Simulation summary

1. Pd1 Sb2 U1 (space group P4/nmm): PBEsol average volume per atom 22 Å³ per atom